DFT results

Ga$_2$Al$_2$As$_3$P in Fmm2; DFT-r2SCAN; crystal density 4.202 g/cm^3; ⟨d$_{NN}$⟩ 2.407 angstrom; cell length a 7.951 angstrom; b-axis lattice constant 7.952 angstrom; c-axis length 11.23 angstrom; average nearest-neighbor distance at the 4-coordinate P site 2.382 angstrom
ScSn in Cmcm; DFT-r2SCAN; crystal density 5.724 g/cm^3; ⟨d$_{NN}$⟩ 2.935 angstrom; cell length a 4.245 angstrom; b-axis lattice constant 10.82 angstrom; c-axis length 4.132 angstrom; average nearest-neighbor distance at the 2-coordinate Sn site 2.958 angstrom
TlNO3 in R3m; DFT-PBEsol; crystal density 5.260 g/cm^3; ⟨d$_{NN}$⟩ 1.594 angstrom; cell length a 5.534 angstrom; average nearest-neighbor distance at the 9-coordinate Tl site 2.942 angstrom [experiment: TlNO3 (Pnma): density 5556 kg/m³ (294 K)]
Mn2Al in I4/mcm; DFT-r2SCAN (remark: not the ground state; doubtful); crystal density 6.204 g/cm^3; ⟨d$_{NN}$⟩ 2.112 angstrom; cell length a 5.525 angstrom; c-axis length 4.800 angstrom; average nearest-neighbor distance at the 10-coordinate Al site 2.471 angstrom
Mg$_4$LaSi$_3$ in P4/mmm; DFT-r2SCAN; crystal density 3.112 g/cm^3; ⟨d$_{NN}$⟩ 2.709 angstrom; cell length a 4.455 angstrom; c-axis length 8.613 angstrom; average distance from the Si site to its first coordination shell 2.650 angstrom
Ba4Au4BiSb3 in P-43m; DFT-r2SCAN; crystal density 8.093 g/cm^3; ⟨d$_{NN}$⟩ 3.160 angstrom; cell length a 7.320 angstrom; average nearest-neighbor distance at the 4-coordinate Ba site 3.170 angstrom
In$_2$Ga$_3$P$_2$Sb$_3$ in R3m; DFT-r2SCAN; crystal density 5.197 g/cm^3; ⟨d$_{NN}$⟩ 2.549 angstrom; cell length a 4.270 angstrom; c-axis length 52.58 angstrom; average nearest-neighbor distance at the 4-coordinate Sb site 2.676 angstrom
A7 elemental antimony; r²SCAN+D3(BJ); crystal density 6.508 g/cm^3; ⟨d$_{NN}$⟩ 2.917 angstrom; cell length a 4.309 angstrom; c-axis length 11.59 angstrom; average nearest-neighbor distance at the 3-coordinate Sb site 2.917 angstrom [experiment: density 6.691 g/cm³ (at STP), a = 4.308 Å (grey, rhombohedral)]
BaLuB$_2$O$_6$ in R-3; DFT-PBEsol; crystal density 5.221 g/cm^3; ⟨d$_{NN}$⟩ 1.587 angstrom; cell length a 5.203 angstrom; c-axis length 17.50 angstrom; average nearest-neighbor distance at the 6-coordinate Lu site 2.183 angstrom
Zn$_2$HgSbI$_3$ in Pm; DFT-r2SCAN; crystal density 5.191 g/cm^3; ⟨d$_{NN}$⟩ 2.659 angstrom; cell length a 7.393 angstrom; b-axis lattice constant 4.642 angstrom; c-axis length 7.774 angstrom; β (conventional cell) 90.96 degrees
SrCu$_2$Zn in R-3m; DFT-r2SCAN; crystal density 5.648 g/cm^3; ⟨d$_{NN}$⟩ 2.603 angstrom; cell length a 4.253 angstrom; c-axis length 15.77 angstrom; average nearest-neighbor distance at the 7-coordinate Cu site 2.580 angstrom
MgTaPt$_6$ in Cmmm; DFT-r2SCAN; crystal density 18.43 g/cm^3; ⟨d$_{NN}$⟩ 2.771 angstrom; cell length a 5.577 angstrom; b-axis lattice constant 7.993 angstrom; c-axis length 5.562 angstrom; Ta–neighbour distance averaged over the 12 closest atoms 2.795 angstrom